Simulation summary

We ran PET-OMAD-S (machine-learned potential) on fluorite-type LuH2 (Fm-3m) (+1.5% biaxial strain in the (110) plane) and found that its energy relative to the unstrained cell is 4.703 meV/atom and its mean in-plane stress, positive in tension is 5.256 GPa.
We ran PET-MAD-S 1.6 (machine-learned potential) on NbTaGe2 (P4/mmm) and found that its bulk modulus is 148 GPa.
When AlBAsSb (#160) is calculated with PET-OMAD-S (machine-learned potential), the volume is 20.5 Å³ per atom.
When PbSi (lead silicide) (#156) is calculated with PBE, the density of states within about 0.2 eV of the Fermi level is 0.407 states/eV per atom.
We ran AM05 on CuRh2O4 (Fd-3m) (-1.5% uniaxial strain along [110]) and found that its net moment is 0.07 μB per atom.
When Ni3S4 (nickel sulfide) (#227) (under biaxial strain of -2.4% in the (001) plane) is calculated with SevenNet-l3i5 (machine-learned potential), the energy relative to the unstrained cell is 8.896 meV/atom and the mean in-plane stress, positive in tension is -4.084 GPa.
When Al2SbAs (P-4m2) is calculated with PET-OMAD-S (machine-learned potential), the elastic constant C44 is 42.24 GPa, the Poisson's ratio (Hill average) is 0.263, the Vickers hardness (empirical estimate) is 4.900 GPa, the longitudinal speed of sound in a polycrystal is 5.013 km/s, the transverse speed of sound in a polycrystal is 2.842 km/s and the elastic Debye temperature is 318.0 K.
When Cs2HgBiF6 (cesium mercury bismuth fluoride) (#225) (pressurized to 2 GPa) is calculated with PBE, the calculated band gap is 0.00 eV.
When Zn5S4Te (#119) is calculated with PET-MAD-S 1.6 (machine-learned potential), the volume is 21.2 Å³ per atom.
We ran GW (G0W0 from PBE) on SnSiC2 (P3m1) and found that its calculated band gap is 1.63 eV.
We ran PBEsol on a nanosheet of TlGaSe2 (thallium gallium selenide) and found that its lowest optical phonon at the zone centre (negative if imaginary) is 38.82 cm⁻¹.
When Ba2ZrTiO6 (P4/mmm) (at 4 GPa) is calculated with PBEsol+D3(BJ), the calculated smallest direct gap is 2.457 eV.
When Os4GeSi3 (#146) is calculated with SevenNet-l3i5 (machine-learned potential), the energy of formation is -0.26 eV per atom.
As measured, unstrained Mo0.5W0.5S2 (alloy, P63/mmc) has a smallest direct gap of 1.86 eV (300 K, A exciton transition energy, exciton binding not added). We ran LDA+SOC on WMoS4 (tungsten molybdenum sulfide) (#187) (under biaxial strain of -1% in the (0001) plane) and found that its calculated smallest direct gap is 1.500 eV.
We ran PBE on VHfTaC3 (vanadium hafnium tantalum carbide) (#164) (uniaxial strain ε = +1.6% along [0001]) and found that its mean transverse strain is -0.382 %.
In the lab, unstrained CoFe3 (phase not stated) shows a saturation moment per atom of 2.5 μB (approximate peak value of Fe-Co alloys near this composition). We ran PBEsol on CoFe3 (P4/mmm) (+1.5% biaxial strain in the (001) plane) and found that its net moment is 2.29 μB per atom.